HSE06 hybrid DFT run on CaNb2Pt2 [I4/mmm] finished: lowest optical phonon at the zone centre (negative if imaginary) = 70.97 cm⁻¹
DFT (PBEsol) run on Ag5Mg [R32, rhombohedral] finished: lowest optical phonon at the zone centre (negative if imaginary) = 77.55 cm⁻¹
r2SCAN meta-GGA run on Nb2S5 [C2/c, monoclinic] finished: lowest optical phonon at the zone centre (negative if imaginary) = 79.19 cm⁻¹
r2SCAN meta-GGA run on AgHg2GaSe4 [I-42m, tetragonal] finished: lowest optical phonon at the zone centre (negative if imaginary) = 18.37 cm⁻¹
Stillinger-Weber (force field) run on ordered Hg0.8Cd0.2Se0.4Te0.6 [Imm2, orthorhombic], under biaxial strain of +1% in the (010) plane, other dimensions fixed finished: lowest optical phonon at the zone centre (negative if imaginary) = 32.28 cm⁻¹
DFT (PBEsol) run on GaB2As2Sb [Imm2, orthorhombic] finished: lowest optical phonon at the zone centre (negative if imaginary) = 69.48 cm⁻¹
r2SCAN meta-GGA run on YGa2AlAs4 [I-42m, tetragonal] finished: lowest optical phonon at the zone centre (negative if imaginary) = 64.66 cm⁻¹
PET-OMat-S (machine-learned potential) run on Sc4In3N7 [R3m, rhombohedral] finished: lowest optical phonon at the zone centre (negative if imaginary) = 62.16 cm⁻¹, mean lattice thermal conductivity at 300 K = 6.399 W/(m K), lattice thermal conductivity across the c axis at 300 K = 7.282 W/(m K), lattice thermal conductivity along the c axis at 300 K = 4.634 W/(m K), mean lattice thermal conductivity at 300 K with a single isotope of each element = 6.402 W/(m K)
r2SCAN meta-GGA run on InGa2P2Sb [Imm2, orthorhombic], -1.5% uniaxial deformation along [010] finished: lowest optical phonon at the zone centre (negative if imaginary) = 49.43 cm⁻¹
DFT (PBEsol) run on CaAlF6 [Fm-3m, cubic] finished: lowest optical phonon at the zone centre (negative if imaginary) = 47.11 cm⁻¹
PET-OMat-S (machine-learned potential) run on CoPt8 [I4/mmm, tetragonal], under 5 GPa finished: lowest optical phonon at the zone centre (negative if imaginary) = 90.55 cm⁻¹
Stillinger-Weber (force field) run on ordered Hg0.2Zn0.8S0.4Te0.6 [R3m, rhombohedral] finished: lowest optical phonon at the zone centre (negative if imaginary) = 32.56 cm⁻¹